Simulation summary

Formula; Symmetry; Functional; p-type doping limit relative to the valence band maximum [eV]; n-type pinning energy below the CBM [eV]
InGeSe; R-3m; the study of doping limits (r2SCAN+rVV10, against HSE06's band edges); -0.69; -0.66